Crystal & Symmetry & Method & Theoretical density [g/cm^3] & Energy relative to competing phases [meV per atom] & E$_{coh}$ [eV/atom] \\
\hline
Sr$_{2}$GaTaO$_{6}$ & I4/m, #87 & r²SCAN & 7.07 & -35 & 6.19 \\